Calculated properties

gallium tantalate in Cmmm
functional: DFT-r2SCAN
CBM effective mass: 0.66 m_e

AuSbTe in C2/c
functional: DFT-r2SCAN
CBM effective mass: 0.15 m_e

ordered Bi₂Te₂Se₀.₅S₀.₅ in P2/m
functional: rVV10
bulk modulus B: 34 GPa

SrCaNI in P3̄m1
functional: PET-MAD-S 1.6 (machine-learned potential)
formation energy from the elements: -1.41 eV/atom

Pt in R-3m
functional: SOGGA
remark: without LO-TO splitting
maximum zone-center phonon frequency (no LO-TO splitting): 172 cm⁻¹

ScGaAl2N4 in Cmmm
functional: DFT-HSE06
computed Eg (direct): 3.591 eV

ordered AgMg₀.₅Hg₀.₅F₃ in R3̄
functional: rev-vdW-DF2
volume per atom: 14.2 A^3/atom

Rb2NaMgF6 in Fm-3m
functional: DFT-HSE06
computed band-gap energy: 0.00 eV

BaMg₃La₂ in P4/mmm, -4.5% uniaxial strain along [110]
functional: PET-OMAD-S (machine-learned potential)
volume per atom: 32.3 A^3/atom

Ca4AsSbO in I4mm, +1.6% biaxial strain in the (100) plane
functional: MACE-MPA-0 (machine-learned potential)
volume per atom: 25.6 A^3/atom

ordered KNa₀.₅Li₀.₅S₀.₅Se₀.₅ in Pmm2, -0.5% biaxial strain in the (100) plane
functional: DFT-PBEsol
lowest zone-centre optic mode frequency (negative when imaginary): 79.85 cm⁻¹
mean high-frequency relative permittivity: 3.833
zero-frequency electronic refractive index (directional average): 1.958

CaSiTeO₆ in P6̄c2
functional: DFT-PBEsol
Voigt–Reuss–Hill shear modulus: 57.66 GPa
E_Hill: 149.6 GPa
C11: 289.8 GPa
C12: 124.8 GPa
C13: 49.10 GPa